First-principles data

## *SiF(CH$_{3}$)$_{2}$ → *Si(CH$_{3}$)$_{2}$ + *F over W(110)
rev-vdW-DF2 results
remark: this method missed its lab check
activation barrier from the adsorbed reactant: 0.43 eV